- *SiH2I → *SiHI + *H on Mo3Si(110) (Si-terminated): r²SCAN+rVV10//rev-vdW-DF2 (remark: not checked against measurements) ΔrE for separately adsorbed species -0.07 eV
- 4H-silicon carbide, P–H defect pair (P_C–H_i), 4H, charge state +1, S = 1/2, hexagonal C site, approximately Cs symmetry: PBEsol on HSE06 geometries (remark: this charge is never the stable one) total net spin on carbon atoms 0.27 electrons, total net spin on hydrogen atoms 0.32 electrons, total net spin on phosphorus atoms 0.11 electrons, total net spin on silicon atoms 0.30 electrons
- amorphous indium gallium zinc oxide with an atomic ratio of In:Ga:Zn = 1:1:2, O atom (bonded to 3 In and 1 Zn at 2.05 to 2.51 Å), quenched sample no. 1, free of defects: LAK on r²SCAN geometries (remark: such values missed their lab check; a learned potential made the glass) ¹⁷O C_Q 2.98 MHz
- second intermediate in the aqueous cleavage of the Si-C bond of SiF3-CH(SiH3)2 (a cluster model of SiC or SiCO) by HF2⁻, 3 further explicit waters, etchant at 1 mol/L, associative path; at this point: adduct: ωB97M-V/SMD//B3LYP-D4 Wiberg bond order (WBO) of the silicon–carbon bond to the leaving group 0.64, IAO-derived charge of the silicon center 1.91 e, leaving-carbon IAO charge -1.28 e